Calculated properties

SCAN run on hexagonal GaN (P63/mmc, #194), at p = 3 GPa finished: calculated bandgap energy = 1.80 eV [experiment: GaN (P63mc) at ambient pressure: band gap = 3.36 eV (300 K, direct)]
SevenNet-0 (machine-learned potential) run on trigonal Ga2CO (P3m1, #156) finished: lowest zone-centre optic mode frequency (negative when imaginary) = 91.71 cm⁻¹
DFT-r2SCAN run on La3AlO6 (Pm) finished: average of the 4 shortest interatomic distances from the Al site = 1.904 Å
DFT-PBE run on orthorhombic W5Mo (Cmmm, #65), uniaxial [100] strain of -3% finished: E(ε) − E(0) = 18.64 meV atom⁻¹, applied uniaxial stress (σ > 0 for tension) = -12.60 GPa